compound & case & method & remark & result \\
\hline
α-cristobalite SiO2(101) with 4.9 single silanols per nm² & band of the rock of CH3 bonded to Si (mixed with the symmetric Si-C stretch of CH3 bonded to Si; Si-O stretch of O bonded to C and Si; the 2nd highest in wavenumber of 3 such; 2 modes per cell) at the reacting site after the step O-H* + SiMe3(OMe) → O-SiMe2(OMe)* + CH4, 1.6 nm² cell & PBEsol & not checked against measurements; the product may have lower forms & infrared intensity I⊥ (per cell, field perpendicular to the surface plane) 4.3 km/mol \\
the reaction Si3H8* + Cl* → SiH3SiH2SiH2* + HCl* on Ru/Si-terminated CsCl-type RuSi(110) precovered with 7.2 Cl per nm² & 0.97 nm² cell & RPBE//rev-vdW-DF2 & the barrier may be too high, as the path starts above the reactants' lowest state; the layer rearranges into a higher form than its reference, and a lower one may exist; the barrier may be too low, as DFT didn't follow the whole path; the clean surface was searched harder than the layer; it binds differently on the clean surface & difference in gas-referenced transition-state energy between the covered and clean surfaces (covered − clean) 3.53 eV \\
amorphous In-Zn-O with In:Zn = 1:1 & O atom (bonded to 3 In and 2 Zn; to 3 In and 1 Zn without the defect; 3.11 Å from the defect) at interstitial H (charge -1; as H on metal; nearest metals Zn at 1.7 Å, Zn at 1.7 Å, Zn at 2.1 Å, In at 3.4 Å and Zn at 3.5 Å) & HSE06 on r2SCAN geometries & such values missed their lab check; a learned potential made the glass; usually not the lowest form at this charge; includes a lasting rearrangement of the glass & ¹⁷O NMR quadrupolar coupling parameter C_Q 2.23 MHz \\
ferroelectric o-phase (Pca21) Hf0.5Zr0.5O2 (001) layer between two grounded O-terminated RuO2 (100) contacts & 8 cation planes thick, ordered alloy, rutile RuO2 strained to fit the film, abrupt single-domain model, polarization counted from cubic fluorite, with 1/2 O added for each outermost cation at its top interface, polarized toward the top interface & PBEsol on r2SCAN+rVV10 geometries & not checked against measurements; the reference film became distorted at an interface; includes any change in the interface's reconstruction & ΔE vs. stoichiometric interface (ref. O2, 0 K, no correction) -0.63 eV per O added \\
amorphous Ga-Zn-O with Ga:Zn = 2:1 & 12 non-hydroxyl O atoms (those within 4 Å of the defect) at interstitial H (charge +1; as a hydroxyl; nearest metals Ga at 2.4 Å, Zn at 2.5 Å, Zn at 2.6 Å, Ga at 2.8 Å and Ga at 3.1 Å) & r²SCAN & not checked against measurements; a learned potential made the glass; without the cell's charged background, about 0.2 eV higher per unit of positive charge & site-averaged initial-state O 1s CLBE shift relative to the same sites without the defect 0.24 eV \\
gaseous InH(NEt2) & name: (diethylamido)hydridoindium & binary-encounter-Bethe (BEB) theory on G0W0 levels//ωB97X-D3(BJ) & this method missed its lab check & maximum total electron ionization cross section σ_max 19.8 Å² \\
clean Ir(111) & band of the up-and-down vibration of H bonded to three Ir (one mode per cell) at the reacting site after the step SiHMe3 → SiMe3* + H*, in-plane cell area of 1.0 nm² & PBEsol & such values missed their lab check in r2SCAN+rVV10; the product may have lower forms & harmonic frequency 1173 cm-1 \\
sapphire (alumina) & Hf_{Al}–Si_{Al} complex, charge -1, spin 1/2, about C3 symmetry, nucleus: O with 4 Al at 1.83 to 1.99 Å, 4.14 Å from the atom with the most spin, mean of 3 alike & HSE06 & this charge is never the stable one & local p-channel spin population (PAW-sphere projection) 0.002 electrons \\